Calculated properties

crystal & case & theory & remark & result \\
\hline
polar orthorhombic (Pca21) HfO2 with Pb on 3.12% of the cation sites and compensating vacancies on 1.56% of the O sites & stress-free, one quasi-random Hf31PbO63 cell, lowest unconstrained path found for polarization reversal in 32 formula units & LDA & not checked against measurements & switching barrier 55.4 meV per formula unit \\
Ca and Si co-doped wurtzite AlN (8.33% and 8.33% of cation sites, respectively) & (0001) thin film, 0% epitaxial strain, one Al$_{40}$Ca$_4$Si$_4$N$_{48}$ SQS supercell, lowest unconstrained path found for ferroelectric switching of 48 f.u. & HSE06 on r²SCAN+rVV10 geometries & not checked against measurements & switching barrier 76.9 meV per formula unit \\
Al$_{0.83}$Sc$_{0.17}$N (wurtzite), Gd content 4.17% of cation sites & no applied stress, one quasirandom Al$_{38}$Sc$_8$Gd$_2$N$_{48}$ supercell, lowest-energy route found for polarity inversion of 48 f.u., path unconstrained & LDA & not checked against measurements & switching barrier 74.0 meV per formula unit \\
vacancy-compensated La-doped Pca2₁ Hf$_{0.5}$Zr$_{0.5}$O$_2$, La on 6.25% of cation sites and vacancies on 1.56% of O sites & Hf$_{15}$Zr$_{15}$La$_2$O$_{63}$ SQS (one configuration), (001) film strained biaxially by -3%, collective polarization reversal, anions crossing the cation planes, Pbcm-mediated & r2SCAN & not checked against measurements & switching barrier 114.3 meV per formula unit; energy of the reversed state relative to the start, with the dopants left in place 5.8 meV per formula unit; spontaneous polarization (half the charge switched along c) 63.4 μC/cm² \\
polar orthorhombic (Pca21) HfO2 with Zr on 25% of the cation sites, with the dopants filling adjacent cation planes in turn, normal to the polar phase's c axis & stress-free, Hf24Zr8O64 cell, lowest unconstrained path found for polarization reversal in 32 formula units & PBEsol & not checked against measurements & switching barrier 58.3 meV per formula unit \\
GaN (wurtzite), Y content 16.7% of cation sites & (0001) thin film, in-plane biaxial strain -3%, one Ga$_{40}$Y$_8$N$_{48}$ quasirandom supercell, homogeneous ferroelectric switching along the path through the planar h-BN-like configuration & r2SCAN & not checked against measurements & switching barrier 531.0 meV per formula unit; energy of the reversed state relative to the start, with the dopants left in place 4.5 meV per formula unit \\
polar orthorhombic (Pca21) HfO2 with Se on 6.25% of the anion sites & stress-free, Hf32O60Se4 cell, uniform polarization reversal with oxygen crossing the cation planes, through Pbcm & HSE06 on r²SCAN+rVV10 geometries & not checked against measurements & switching barrier 94.2 meV per formula unit \\
wurtzite-type Al$_{0.67}$Sc$_{0.33}$N substituted with beryllium on 12.5% of the cation sites and compensating nitrogen vacancies on 4.17% of the nitrogen sites & no applied stress, one quasirandom Al$_{26}$Sc$_{16}$Be$_6$N$_{46}$ supercell, lowest-energy route found for polarity inversion of 48 f.u., path unconstrained & LDA & not checked against measurements & switching barrier 41.3 meV per formula unit \\
wurtzite AlN co-doped with Hf on 4.17% of cation sites and C on 4.17% of anion sites & zero stress, one Al$_{46}$Hf$_2$C$_2$N$_{46}$ SQS supercell, coherent switching path through the planar layered-hexagonal structure & r2SCAN & not checked against measurements & switching barrier 213.7 meV per formula unit; energy of the reversed state relative to the start, with the dopants left in place 7.0 meV per formula unit; spontaneous polarization (half the charge switched along c) 129.6 μC/cm² \\
B4-type AlN with 50% of its cation sites occupied by Sc, columnar dopant ordering along the c axis & Al$_{24}$Sc$_{24}$N$_{48}$ cell at zero stress, most favorable ferroelectric switching path found without constraints in 48 formula units & r²SCAN+rVV10 & not checked against measurements & switching barrier 33.6 meV per formula unit \\
Lu,Ta-codoped polar orthorhombic Hf$_{0.5}$Zr$_{0.5}$O$_2$ (Pca2₁) with 3.12% Lu and 3.12% Ta on the cation sites & stress-free, one Hf$_{15}$Zr$_{15}$LuTaO$_{64}$ SQS, homogeneous ferroelectric reversal, oxygen shifting across the cation planes via the Pbcm phase & r²SCAN+rVV10 & not checked against measurements & switching barrier 148.7 meV per formula unit; energy of the reversed state relative to the start, with the dopants left in place 0.6 meV per formula unit; spontaneous polarization (half the charge switched along c) 67.4 μC/cm² \\
AlN (wurtzite), Sc content 41.7% of cation sites & (0001) thin film, +3% epitaxial strain, one Al$_{28}$Sc$_{20}$N$_{48}$ SQS supercell, lowest unconstrained path found for ferroelectric switching of 48 f.u. & r2SCAN & not checked against measurements & switching barrier 25.9 meV per formula unit \\